At the GGA-PBEsol level, CuSnO₃ (space group R32, No. 155) shows an E_f of -1.1 eV atom⁻¹.
According to GGA-PBEsol, Pd₃Ru₃GeSi₂ (space group P-6, No. 174) has an E_f of -0.4 eV atom⁻¹.